Calculated properties

- NaAgGa$_{2}$Te$_{4}$ in I$\bar{4}$, -0.75% isotropic strain within the (001) plane: r²SCAN E$_{strained}$ − E$_{unstrained}$ 0.336 meV per atom, ⟨σ$_{∥}$⟩ (tension positive) -0.226 GPa
- Ba2NF in R-3m, +0.8% biaxial strain in the (0001) plane: optB88-vdW E$_{strained}$ − E$_{unstrained}$ 0.762 meV per atom, ⟨σ$_{∥}$⟩ (tension positive) 0.757 GPa
- KNa$_{2}$P in Pmmn, (001) biaxial strain, ε$_{∥}$ = +1.5%, ε$_{⊥}$ = 0: GGA-PBEsol E$_{strained}$ − E$_{unstrained}$ 1.790 meV per atom, ⟨σ$_{∥}$⟩ (tension positive) 0.672 GPa
- Ga$_{2}$AlAs$_{3}$ in P3m1, +2.4% isotropic strain within the (0001) plane: GGA-PBEsol E$_{strained}$ − E$_{unstrained}$ 12.69 meV per atom, ⟨σ$_{∥}$⟩ (tension positive) 3.577 GPa